Computed values

transition-state theory on rev-vdW-DF2//r2SCAN+rVV10 (no better than guessing on published processes) predicts that the initial uptake of (cyclopentadienyl)tris(dimethylamido)hafnium after the inhibitor butylphosphonic acid (100 Pa; a full layer wherever it stays) on clean Ru(0001) surface versus an a-HfO2 surface with 6.7 OH groups per nm² (partial pressure of the precursor: 10 Pa) (remark: this method missed its lab check on sticking probabilities; first steps on ideal surfaces, not a film's selectivity; one patch of a glass that a learned potential made; this approach missed its lab check on selectivity; uptake on HfO2 is rough; uptake on Ru(0001) may be too low) has a log10 of the uptake rate on Ru(0001) over that on HfO2 (150 °C) of -73.3 and a log10 of the uptake rate on Ru(0001) over that on HfO2 (250 °C) of -59.4.